DFT results

Si substituting for C in Ti3AuC [Pm-3m] (1 in 8) was studied in r²SCAN, where its mean density of states in a window of roughly ±0.4 eV centred on E_F equals 0.702 states/eV per atom.
Within r2SCAN+SOC, TiRh2Ge [I4/mmm] is found to have a mean density of states in a window of roughly ±0.4 eV centred on E_F of 0.451 states/eV per atom.
Within MS-B86bl, the In(Zn) defect in tetragonal FeIr₂Zn [No. 123] (1-in-8 replacement) is found to have a mean density of states in a window of roughly ±0.4 eV centred on E_F of 0.736 states/eV per atom, an electron spin polarization in an energy window around E_F of -0.38 %, a M_tot per cell of 0.142 μB and a highest spin magnetic moment among all atomic sites of 2.644 μB.
orthorhombic Cu₅Pd [No. 65] was studied in LDA (VWN), where its mean density of states in a window of roughly ±0.4 eV centred on E_F equals 0.313 states/eV per atom.
orthorhombic Cu₂GeS₃ [No. 44] was studied in rev-vdW-DF2, where its mean density of states in a window of roughly ±0.4 eV centred on E_F equals 0.142 states/eV per atom.
orthorhombic O₈Ti₂VW [No. 65] was studied in HSE (remark: not the ground state), where its mean density of states in a window of roughly ±0.4 eV centred on E_F equals 0.163 states/eV per atom, its electron spin polarization in an energy window around E_F equals 85.32 % and its highest spin magnetic moment among all atomic sites equals 1.773 μB.
The Sb(Se) defect in monoclinic SeSnTeZn [No. 8] (1-in-9 replacement) was studied in rVV10, where its mean density of states in a window of roughly ±0.4 eV centred on E_F equals 0.190 states/eV per atom.
Within GGA-PBEsol, the neutral Pᵢ defect in trigonal Mo₅NbP₇Ta [No. 156] (simulation box of 42 atoms) is found to have a mean density of states in a window of roughly ±0.4 eV centred on E_F of 0.464 states/eV per atom.
La2Ir3Ga [R-3m] was studied in r2SCAN+D3(BJ)-ATM+SOC, where its mean density of states in a window of roughly ±0.4 eV centred on E_F equals 0.546 states/eV per atom.
The Sr(Ba) defect in rhombohedral BaGa₂Pt [No. 166] (1-in-8 replacement) was studied in HSE, where its mean density of states in a window of roughly ±0.4 eV centred on E_F equals 0.598 states/eV per atom.
Within r²SCAN, the neutral Fe(Al) defect (site 3 of 3) in tetragonal Al₃FeIr₄ [No. 123] (simulation box of 32 atoms) is found to have a mean density of states in a window of roughly ±0.4 eV centred on E_F of 0.528 states/eV per atom, an electron spin polarization in an energy window around E_F of -50.37 %, a M_tot per cell of 22.93 μB and a highest spin magnetic moment among all atomic sites of 3.450 μB.
Within TM, As substituting for Co in Co2AlSi2 [P-3m1] (1 in 12) is found to have a mean density of states in a window of roughly ±0.4 eV centred on E_F of 0.288 states/eV per atom.